DFT results

When barium strontium nickel fluoride (BaSrNiF6) [P3m1] is calculated with rev-vdW-DF2+SOC (remark: doubtful: it includes the strain energy of another functional's geometry), the alloy formation enthalpy from the P-3m1 parent compounds Ba2NiF6 and Sr2NiF6 is 12.48 meV per atom.